Computed values

TbNi₄Si [#65] by r²SCAN (remark: metallic, and in good metals electrons carry most of the heat) -> electronic thermal conductivity from the Wiedemann–Franz law at 300 K 47 W/m·K, Pugh ratio (K/G) 2.19, speed of longitudinal sound waves 5.59 km s⁻¹, transverse wave speed c$_T$ 2.98 km s⁻¹, average acoustic velocity 3.33 km s⁻¹, Debye temperature 418 K, κ$_{ph}$,min 1.1 W/m·K
hexagonal Sc$_{10}$Ge$_3$Si$_3$ [P$\bar{6}$2m] by r²SCAN (remark: metallic, and in good metals electrons carry most of the heat) -> electronic thermal conductivity from the Wiedemann–Franz law at 300 K 8.0 W/m·K, Pugh ratio (K/G) 1.22, speed of longitudinal sound waves 6.99 km s⁻¹, transverse wave speed c$_T$ 4.37 km s⁻¹, average acoustic velocity 4.82 km s⁻¹, Debye temperature 529 K, κ$_{ph}$,min 1.2 W/m·K